Simulation summary

According to r2SCAN shifted to the HSE06 gap, Pd2TlS3 in P-3m1 has a computed onset above band gap of 0.01 eV, an onset of direct absorption at 10 per μm of 1.40 eV, a direct absorption at 589 nm of 41 per μm and an efficiency of an ideal solar cell 0.5 μm thick by direct absorption of 32.4 %.
At the DFT-r2SCAN level, PuCrMgO6 in P21/c shows a net moment of 0.0 μB/atom.
According to DFT-r2SCAN, InGd2SbO7 in Imma has an energy above hull of 0.0 meV/atom, a cohesive energy of 5.71 eV/atom, a density of 7.60 g/cm³ and a formation energy with spin-orbit coupling of -2.713 eV/atom.
According to DFT-r2SCAN, Al9Cu2Ba3 in Immm has an energy of formation of -0.2 eV/atom.
According to DFT-r2SCAN, Rh7HfAs2 in I4/mmm has a plasma frequency of 3.95 eV, a rms Fermi velocity of 3.65 ×10⁵ m/s, a resistivity times mean free path of 13.4 ×10⁻¹⁶ Ω m², a lowest plasma frequency of 2.78 eV, a highest plasma frequency of 4.42 eV and a resistivity times mean free path along best axis of 10.8 ×10⁻¹⁶ Ω m².
According to DFT-r2SCAN, MoNi9Si2 in P4/mmm has a permittivity at 633 nm (ε1) of -9.1 and a permittivity at 633 nm (ε2) of 33.
According to r2SCAN+rVV10 shifted to the HSE06 gap, Pa2Rb2S5 in Cmce has a refractive index at long wavelengths of 3.30, an electronic permittivity of 10.9, a refractive index at 589 nm of 2.24, a birefringence at long wavelengths of 1.355, a birefringence at 589 nm of 0.334 and an onset of direct absorption at 1 per μm of 0.77 eV.
At the r2SCAN shifted to the HSE06 gap level, PdMgCuF6 in P42nm shows a refractive index at long wavelengths of 1.58, an electronic permittivity of 2.51, a refractive index at 589 nm of 1.61, a birefringence at long wavelengths of 0.004, a birefringence at 589 nm of 0.001 and a Abbe number of 27.
According to DFT-r2SCAN, MoTi5 in P-1 has a permittivity at 633 nm (ε1) of -1.1 and a permittivity at 633 nm (ε2) of 24.
At the DFT-r2SCAN level, MnTa4Si3 in I4/mcm shows a bulk modulus of 203 GPa.
At the r2SCAN+rVV10 level, C12H16N4O6S in P21 shows a nearest neighbours (H–O) of 0.98 Å, a nearest neighbours (C–H) of 1.08 Å, a nearest neighbours (C–O) of 1.24 Å, a nearest neighbours (C–N) of 1.31 Å and a nearest neighbours (C–S) of 1.74 Å.
At the DFT-r2SCAN level, LaMgIrIn3 in Pmma shows a mean Bader charge (La) of 1.40 e, a mean Bader charge (Mg) of 1.54 e, a mean Bader charge (Ir) of -2.03 e and a mean Bader charge (In) of -0.30 e.
According to DFT-r2SCAN, Pd2Rh2Ca3As4 in P-3m1 has an electrons per atom (filled shells, As 4p) of 4.0 and a band centre from the Fermi level (filled shells, As 4p) of -3.35 eV.
According to DFT-r2SCAN, SrBiO4B in P21/c has a mean electron mass of 1.10 m_e.
At the r2SCAN+rVV10 level, RbCsS in P4/nmm shows an energy above hull of 31 meV/atom, a cohesive energy of 2.80 eV/atom and a density of 3.39 g/cm³.
According to DFT-r2SCAN, PdMnAs in P-62m has an absorption of a small sphere in water (400 to 700 nm) of 16 μm²/μm³ and an absorption of a small sphere in water (700 to 1350 nm) of 6.0 μm²/μm³.